Computed values

We ran PET-OMAD-S+D3(BJ) (machine-learned potential) on Cd2Hg2STe3 (space group Pm) (-1.2% biaxial strain in the (100) plane) and found that its elastic strain energy is 0.951 meV/atom and its average in-plane stress (σxx + σyy)/2 (tensile > 0) is -0.421 GPa.

When NaSrLaWO₆ (space group F-43m, cubic) is calculated with HSE06@PBE, the theoretical minimum direct band gap is 4.257 eV.